First-principles data

InGaZnO₄ (amorphous), In atom (neighbours O at 2.04, 2.14, 2.19 and 2.19 Å; nearest metal Zn at 3.13 Å; 1.96 Å from the defect) with the most spin in its sphere at an O vacancy (charge +1; the missing O was bonded to 3 In and 1 Zn; nearest metals Zn at 1.8 Å, In at 2.0 Å, In at 2.3 Å, In at 2.5 Å and Ga at 3.6 Å)
functional: HSE06 on r²SCAN geometries
remark: not checked against measurements; a learned potential made the glass; this method's Ga and In couplings were 30 to 70% too small in two measured radicals; the isotropic part lacks core polarization; this form is never the stable one in HSE06
isotropic ¹¹⁵In HFCC: 1150 MHz
smallest-magnitude principal value of the ¹¹⁵In hyperfine tensor: 1101 MHz
second-strongest principal hyperfine coupling to the indium-115 nucleus: 1103 MHz
¹¹⁵In A-tensor principal value (largest by absolute value): 1246 MHz